Calculated properties

(100) wurtzite-derived Mg2N3Sb surface by r2SCAN → ionization energy 5.1 eV
Sb [Imma] by r²SCAN+D4 → formation energy 0.0 eV/atom; vs measured: Sb (amorphous, IV explosive): formation enthalpy = 2.54 kcal/mol (298 K)
Hg2AuGaTe4 [I-42m] by r²SCAN+rVV10 → shear modulus 16 GPa, Young's modulus 43 GPa
MoN4TiZn2 [P3m1] by r2SCAN → formation energy -0.7 eV/atom
GeH3N2NaO3Rb4 [P-1] by G₀W₀@r²SCAN → computed excess of the least direct gap over the band gap by G0W0, before the exciton 0.03 eV
FeHf2InO6 [P2_1/c] by r²SCAN+U → computed band gap 0.8 eV
As5GaSn3 [C222] by r²SCAN+rVV10 → density 5.59 g/cm³, cohesive energy 3.32 eV/atom
ordered Zr0.5Ti0.5S3 [Pm] by r²SCAN+rVV10 → bulk modulus 43 GPa
Bi15Ca38Mn7N15 [C2/m] by r²SCAN+rVV10 → shear modulus 53.2 GPa, Young's modulus 126 GPa
Be4NiO3 [P-4m2] by r2SCAN → density 4.00 g/cm³, energy above competing phases 84 meV/atom, cohesive energy 5.81 eV/atom, states at Fermi level 0.06 per eV per atom
IrO5Sb2 [Pc] by r²SCAN+rVV10 → density 8.71 g/cm³, energy above competing phases 105 meV/atom, cohesive energy 4.69 eV/atom, states at Fermi level 0.08 per eV per atom
NiPd2Zn [P4/mmm] by r²SCAN+DMFT at 600 K with a fixed double counting, paramagnetic → paramagnet's gap by DMFT 0.0 eV
La3NbS5 [P2_1/m] by r²SCAN+rVV10 → formation energy -2.2 eV/atom
Al3Si [P4/mmm] by r2SCAN → net magnetic moment 0.0 μB/atom
V8WGe [I41/a], (210) surface by r2SCAN → surface energy 2.6 J/m2
Fe8H6O15 [C2/m] by r²SCAN+U+rVV10 → computed least direct gap 2.26 eV
Mn2ZnC [R-3m] by r2SCAN → density 6.88 g/cm³, energy above competing phases 28 meV/atom, cohesive energy 3.96 eV/atom, states at Fermi level 0.48 per eV per atom
BiIn2Sb [P2/m] by r²SCAN+rVV10 → formation energy 0.0 eV/atom
YCoTiI7 [P2/c] by r²SCAN+U+rVV10 → formation energy -1.0 eV/atom
MnMoTi2 [Fm-3m] by PBEsol → volume 14 Å³/atom
AuGaHfO3 [C2/c] by r2SCAN → net magnetic moment 0.0 μB/atom
BaCu2S3Sr [I4mm] by r2SCAN → formation energy -1.3 eV/atom
ZrTiO2 [P-6] by r2SCAN → density 6.12 g/cm³, energy above competing phases 65 meV/atom, cohesive energy 6.82 eV/atom, states at Fermi level 0.06 per eV per atom
tetragonal TlInTe2 [I4/mcm] by r²SCAN+rVV10 → formation energy -0.5 eV/atom
Fe3AlN4 [P-43m] by r2SCAN → gain of the lowest order found, collinear or not, over the try's own 56.1 meV per magnetic atom, gain of a non-collinear order with the crystal held 75.7 meV per magnetic atom, angle between the nearest spins that lie on no one line 119 °, gain of a non-collinear order over the lowest collinear one 56.1 meV per magnetic atom, gain of a non-coplanar order over the lowest flat or collinear one 0.0 meV per magnetic atom, lead of the lowest order, collinear or not, over parallel spins 682 meV per magnetic atom
Cr3MnSi4 [R3] by r2SCAN → largest atomic moment 2.06 μB, magnetisation 0.71 T, size of the spin polarisation at Fermi level 26 %, lead of parallel spins over the best other order 12 meV per magnetic atom
(031) AlAu5Li2 surface [Pbam] by r2SCAN → surface energy 0.9 J/m2
O3Rb2Sn [Cmcm] by HSE06 → volume 19 Å³/atom
cristobalite-type BPO4 [I-4] by diffusion Monte Carlo on cohesion (with LDA's fixed nodes) → cohesive energy by diffusion Monte Carlo 5.96 eV per atom
BaNiInO4 [P2/m] by r²SCAN+U → largest atomic moment 0.87 μB, magnetisation 0.00 T, lead of parallel spins over the best other order -2 meV per magnetic atom
Cs2BiCu3F11 [Pm] by r²SCAN+U → volume 17 Å³/atom
C4I5K4Pt2Rb5 [C2/m] by rev-vdW-DF2 → formation energy -0.8 eV/atom